Computed values

1. HfTa2N3 (P-6m2, hexagonal): GGA-PBE atomic volume 11.3 Å³/atom
2. SnGeO4 (Pnc2), -1.5% biaxial strain in the (001) plane: rev-vdW-DF2 (remark: doubtful) hole eff. mass (directional harmonic avg.) 0.740 mₑ